Simulation summary

| compound | case | method | distance between Be and F [Å] |
|---|---|---|---|
| gaseous BeF⁺ | singlet, cation of: beryllium monofluoride | ωB97X-D3(BJ) | 1.327 |